DFT results

Compound	Case	Method	Remark	Barrier for a neighbouring Mo atom to hop in [eV]
Mo vacancy in amorphous MoN	mean over sites	DFT-r2SCAN	not checked against measurements; a learned potential made the glass; sites were chosen for an easy hop of the host's atom	1.27